{"formula": "ClCs2K2N", "sg": "Pm, No. 6", "xc": "DFT-PBEsol", "remark": "doubtful: the cells may differ in a second way, such as a distortion that only some of them made, so their differences needn't come from the stated change", "average K-site bond length (first coordination sphere) [Å]": 2.834}